Computed values

r²SCAN predicts that the FeAsSe (100) surface in P2₁/c, No. 14 (ISPIN = 1) has a γ_surf of 0.96 J/m².
r²SCAN gives the Nd₂CuGa₃ (103) surface in Imm2, No. 44 a γ_surf of 1.23 J/m².
r2SCAN+D4 gives the (110) surface of (C16H17ONSe)(C16H17O2N) in P1 a γ_surf of 0.10 J/m².
r²SCAN gives the NbAsS₂ (0001) surface in P3̄m1, No. 164 a γ_surf of 0.04 J/m².
r²SCAN predicts that the CuZr₂N₃ (101̄2) surface in P6₃/mmc, No. 194 has a γ_surf of 1.82 J/m².
r²SCAN predicts that the (001) surface of MnFe5Si4 in C2/m has a γ_surf of 2.13 J/m².
r²SCAN gives the (310) surface of TiSi in Pnma a γ_surf of 1.74 J/m².
r²SCAN predicts that the (11-20) surface of GaAl2N3 in P61 has a γ_surf of 2.22 J/m².
r2SCAN+rVV10 predicts that the Ba₈Sb₂Te₂S₃ (100) surface in C2/m, No. 12 has a γ_surf of 0.38 J/m².
r2SCAN+rVV10 predicts that the SbAsS₃ (001) surface in Pnma, No. 62 has a γ_surf of 0.19 J/m².
r²SCAN predicts that the Zr₂MoC₃ (101̄0) surface in P6₃/mmc, No. 194 has a γ_surf of 2.54 J/m².
r²SCAN gives the La₃Mg₃Ni₂Cu (112̄1) surface in P6̄2m, No. 189 (ISPIN = 1) a γ_surf of 0.93 J/m².
r2SCAN+rVV10 predicts that the cubic boron arsenide (211) surface (remark: may be polar) has a γ_surf of 2.12 J/m².
r²SCAN gives the Nb₃ReOs (112̄0) surface in R3̄m, No. 166 a γ_surf of 2.85 J/m².
r²SCAN gives the (001) surface of Hf22TaNbO24N16 in Pm (remark: may be polar) a γ_surf of 1.27 J/m².
r²SCAN gives the β-niobium oxyphosphate (100) surface in P2₁/c, No. 14 (remark: may be polar) a γ_surf of 2.22 J/m².